Computed values

compound & space group & method & result \\
\hline
CaCu$_{8}$Sb$_{4}$ & I4/m & r²SCAN & colour CIELAB (L*) 77; colour CIELAB (a*) 0.00; colour CIELAB (b*) 0.00; colour CIELAB (C*) 0.00 \\
BaRh$_{2}$In$_{5}$ & Immm & r²SCAN & absorption of a small sphere in water (400 to 700 nm) 24 μm²/μm³; absorption of a small sphere in water (700 to 1350 nm) 5.7 μm²/μm³ \\
ordered LaGa$_{0.5}$Al$_{0.5}$ & Amm2 & r²SCAN & permittivity at 633 nm (ε1) 5.0; permittivity at 633 nm (ε2) 23 \\
Na2AgSbI6 & R3 & r²SCAN+rVV10 & volume 36.2 Å³ per atom \\